DFT results

Crystal	Case	Functional	Remark	E_B(Zr 3d5/2) (adsorbate-free surface E_vac = 0, calibrated to one experimental line) [eV]
bare (-111) surface of monoclinic ZrO₂	surface Zr atom (bonded to 6 O, and to O and C of the adsorbate; 0.9 Å below the adsorbate-free surface's top heavy atom) beside intact adsorbed CO2, coverage 0.75 × 10¹⁴ cm⁻²	HSE06 ΔSCF on r2SCAN+rVV10 geometries	its lab check passed, but had no case like this; its calibration, in a metal, may not carry over; less sure for a transition metal in a compound	187.03